Computed values

According to r²SCAN+D3(BJ), AlInZnO4(11-20) surface (space group R3m, rhombohedral) (t_film = 4.9 Å) has a CBM depth below vacuum of 4.1 eV.